DFT results

formula & case & method & remark & ΔE_diss(0 K) [eV] \\
\hline
gas-phase fragmentation of RuH2(PF3)4⁺ to H⁺ and neutral RuH(PF3)4 & - & ωB97M-V//ωB97X-D3(BJ) & not checked against measurements & 7.69 \\
the gas-phase dissociation TeCl(SMe)⁺ → TeCl⁺ + SMe & - & ωB97M-V//ωB97X-D3(BJ) & not checked against measurements & 2.71 \\
the gas-phase dissociation acnac⁺ (rearranged) → CH3NCCHC(O)CH3⁺ + CH3 & parent molecule: the neutral radical of the 4-methylamino-3-penten-2-onato ligand & ωB97M-V//ωB97X-D3(BJ) & not checked against measurements & 3.68 \\
the gas-phase dissociation ClO2F⁺ (in loosely held pieces) → ClO2 + F⁺ & - & ωB97M-V//ωB97X-D3(BJ) & not checked against measurements & 7.02 \\